| Formula | System | Method | Remark | r(O-Ta) [Å] | O–Al(ads) bond length [Å] |
|---|---|---|---|---|---|
| amorphous Ta2O5 bearing 4.7 OH groups per square nanometer | surface O atom (bonded to Ta, and to Al of the adsorbate; 1.2 Å below the adsorbate-free surface's top heavy atom) beside the adsorbed product of the step O-AlEt2* + H2O → O-AlEt(OH)* + C2H6 (earlier: AlEt3 monomer binds at O-H and loses Et as C2H6), coverage 0.79 per nm² | r2SCAN+rVV10 | one small patch, and a learned potential made the glass; the surface is metastable, as it has a lower form; the product may have lower forms | 1.84 | 1.79 |